Computed values

Compound, Symmetry, System, Method, Remark, E_vac − EF [eV]
MgAgCu2, I4/mmm, "(1 0 0)-oriented surface, d_slab = 5.8 Å", HSE06 hybrid DFT, "doubtful: the k-mesh, or the interpolation on it, may be too coarse", 4.03
HfVGa, -, "slab model of the (100) surface, ca. 9 Å thick, in the ordered crystal's own setting, outermost Ga sites occupied by Si", r2SCAN meta-GGA, doubtful, 3.86
SrPd2In, P63/mmc, "(10-10) surface, 11.9 Å film", HISS, -, 3.37
WMoS3Se, -, "Sb_Se in a sheet, site fraction 1/6", rev-vdW-DF2, doubtful, 5.46